Q: What does r2SCAN+rVV10 give for layered hexagonal (held flat) AlN with Mg on 12.5% of the cation sites and Zr on 12.5% of the cation sites, with the dopants confined to every second basal plane (Al36Mg6Zr6N48 cell at its equilibrium lattice parameters) (remark: not checked against measurements)?
A: The energy referenced to the wurtzite polymorph is 152.7 meV per formula unit.

Q: What does DFT (r2SCAN) give for rock salt AlN with Y on 25% of the cation sites (stress-free, one quasi-random Al36Y12N48 cell) (remark: the same calculation in r2SCAN+rVV10 missed its lab check)?
A: The energy referenced to the wurtzite polymorph is 199.4 meV per formula unit.

Task: estimate the r2SCAN+rVV10 result for zincblende AlN containing substitutional Ti (2.08 at.%, cation basis) and C (2.08 at.%, anion basis) (fully relaxed Al47TiCN47 supercell, one special quasi-random structure) (remark: not checked against measurements).
Answer: energy referenced to the wurtzite polymorph 49.7 meV per formula unit

Task: estimate the DFT (r2SCAN) result for anion-site As-doped (2.08%) layered hexagonal Al0.75Sc0.25N, constrained flat (fully relaxed Al36Sc12N47As supercell, one special quasi-random structure) (remark: not checked against measurements).
Answer: energy referenced to the wurtzite polymorph 173.0 meV per formula unit

Q: What does DFT (r2SCAN) give for zinc blende AlN with Li on 4.17% of the cation sites and Hf on 8.33% of the cation sites (stress-free, one quasi-random Al42Hf4Li2N48 cell) (remark: not checked against measurements)?
A: The energy referenced to the wurtzite polymorph is 89.0 meV per formula unit.

Task: estimate the r2SCAN+rVV10 result for Sr+Ti co-substituted rocksalt GaN (cation-site fractions: 4.17% Sr, 4.17% Ti) (fully relaxed Ga44Sr2Ti2N48 supercell, one special quasi-random structure) (remark: this method missed its lab check).
Answer: energy referenced to the wurtzite polymorph 782.0 meV per formula unit

Q: What does DFT (LDA) give for Zn/W co-substituted GaN in the layered hexagonal phase, kept flat, with cation-site fractions of 6.25% and 2.08%, respectively (fully relaxed Ga44Zn3WN48 supercell, one special quasi-random structure) (remark: not checked against measurements)?
A: The energy referenced to the wurtzite polymorph is 424.3 meV per formula unit.

Q: What does HSE06 on r2SCAN+rVV10 geometries give for Li-Si codoped zincblende AlN with 4.17% and 8.33% of the cations replaced, respectively (fully relaxed Al42Si4Li2N48 supercell, one special quasi-random structure) (remark: not checked against measurements)?
A: The energy referenced to the wurtzite polymorph is 80.3 meV per formula unit.